| formula | symmetry | method | remark | result |
|---|---|---|---|---|
| Ti-Fe-Ni compound Ti$_{2}$FeNi$_{9}$ | No. 123 | DFT (r2SCAN) | - | mean Bader atomic volume of titanium 8.8 Å^3; mean Bader atomic volume of iron 10.1 Å^3; mean Bader atomic volume of nickel 11.9 Å^3 |
| Ba-Rh-Sn compound Ba$_{3}$Rh$_{2}$Sn$_{2}$ | No. 57 | DFT (r2SCAN) | - | Rh-site V$_{zz}$ -8.10 ×10²¹ V/m²; electric field gradient asymmetry η at the rhodium nucleus 0.69 |
| FeCu2Zn | P4mm | DFT (r2SCAN) | - | Fe 3d PDOS at E$_{F}$ (states/eV/Fe atom) 0.63; Cu 3d PDOS at E$_{F}$ (states/eV/Cu atom) 0.10; Zn 3d PDOS at E$_{F}$ (states/eV/Zn atom) 0.010 |
| Y-Fe compound YFe$_{2}$ | No. 141 | DFT (r2SCAN) | - | theoretical bandgap energy 0.00 eV |
| La-Pt-Al compound La$_{4}$PtAl | No. 11 | DFT (r2SCAN) | - | interband ε$_{2}$ at 0.5 eV 79; interband ε$_{2}$ at 0.75 eV 59; interband ε$_{2}$ at 1 eV 42; interband ε$_{2}$ at 1.25 eV 35; interband ε$_{2}$ at 1.5 eV 32; interband ε$_{2}$ at 2 eV 22 |
| MnPd4Pt2 | P1 | DFT (r2SCAN) | - | DOS at E$_{F}$ with SOC 1.20 per eV per atom |
| lead europium iodide (PbEuI$_{4}$) | No. 10 | r²SCAN+rVV10 | - | magnetic moment per atom 1.17 μ_B/atom |
| TlSnAsF6 | P3 | r²SCAN + SOC | - | E$_{g}$ (r2SCAN+SOC) 3.35 eV |
| Mg4Au5Al | P4/mmm | DFT (r2SCAN) | metallic, and in good metals electrons carry most of the heat | Pugh's ductility index (B/G) 3.01; longitudinal acoustic velocity 3.66 km/s; transverse wave speed c$_{T}$ 1.76 km/s; mean sound velocity v$_{m}$ 1.97 km/s; Debye temperature θ$_{D}$ 228 K; κ$_{L}$,min 0.60 W/(m·K) |
| Sr3YFe2O9 | P-3m1 | hybrid DFT (HSE06) | - | theoretical energy gap for one spin direction 2.48 eV |
| cadmium beryllium selenide (CdBeSe$_{2}$) | No. 33 | GW (G0W0@r²SCAN) | - | theoretical smallest valence-to-conduction band separation at the same k-point 3.24 eV; QP weight at the VBM 0.79; Z factor at the conduction band edge 0.81; theoretical SOC-corrected band gap 3.13 eV; theoretical minimum direct band gap with spin-orbit coupling 3.13 eV |
| Sr-Mg-In compound SrMgIn | No. 12 | DFT (r2SCAN) | - | E$_{f}$ -0.39 eV/atom |
| lanthanum platinum indium germanide (La$_{3}$PtIn$_{3}$Ge$_{2}$) | No. 189 | DFT (r2SCAN) | - | bare plasma frequency ω$_{pl}$ 2.84 eV; square root of the mean-square Fermi velocity 4.09 ×10⁵ m/s; electrical resistivity times electron MFP 26.0 ×10⁻¹⁶ Ω m²; smallest principal plasma frequency 2.74 eV; Drude plasma energy (maximum over directions) 3.02 eV; ρλ product along the best axis 21.2 ×10⁻¹⁶ Ω m² |
| GaAlTeS | P3m1 | r²SCAN shifted to the HSE06 gap + SOC | - | theoretical energy difference ΔE (absorption onset minus band gap) 0.58 eV; photon energy at which the direct absorption coefficient reaches 10 μm⁻¹ 2.82 eV; α at 589 nm (direct transitions only) 1.3 per μm; photovoltaic efficiency limit of a 0.5 μm film from direct optical transitions 18.7 % |
| Zn2AlAsO6 | C2/c | r²SCAN shifted to the HSE06 gap | - | index of refraction at 15° to the a-axis for a wavelength of 589 nm 1.87; refractive index (589 nm, 23° from c) 1.89; RI at 589 nm (along b) 1.90 |
| sodium copper nickel fluoride (NaCuNi$_{2}$F$_{8}$) | No. 65 | r²SCAN+U shifted to the HSE06 gap | - | zero-frequency electronic refractive index 1.93; electronic contribution to the dielectric constant 3.71; 589 nm refractive index 2.64; double refraction at long wavelengths 0.192; birefringence at a wavelength of 589 nm 0.767; photon energy at which the direct absorption coefficient reaches 1 μm⁻¹ 1.88 eV |